gas-phase dissociation BCl2(NMe3) → BCl(NMe3) + Cl; ωB97M-V//ωB97X-D3(BJ) (remark: not checked against measurements); bond dissociation energy at 0 K 4.30 eV